First-principles data

Formula, Case, Theory, Remark, Optical (vertical) transition level ε_opt(+2→+1) above the valence band edge of Ge [eV], Energy gained by relaxing the defect in charge state +1 from the geometry of charge state +2 [eV], Configuration-coordinate difference ΔQ between the +2 and +1 charge states [amu^½ Å]
V_O defect in the interface region of GeO₂ on Ge(111), "2-coordinated site (all Ge) in amorphous GeO₂, 0.6 Å away from interface 1", DFT-HSE06, one site in one model; one charge is only metastable; not converged with the cell's size; this method missed its lab check, -0.08, 0.28, 4.2